Calculated properties

A Zn atom (bonded to 5 O at 1.93 to 2.21 Å) in a-InGaZnO4 (cooling rate 3 K/ps) (undefected host, quenched structure no. 5) was studied in LAK on r2SCAN geometries (remark: such values missed their lab check; a learned potential made the glass), where its electric quadrupole interaction constant C_Q(⁶⁷Zn) equals -18.3 MHz.